DFT results

crystal	space group	method	shear modulus [GPa]	Young's modulus [GPa]
monoclinic La-Ag-Sn compound La3AgSn3	C2/m	DFT (PBEsol)	34	86
cubic Ti-Cr compound TiCr2	Fd-3m	r2SCAN meta-GGA	80	212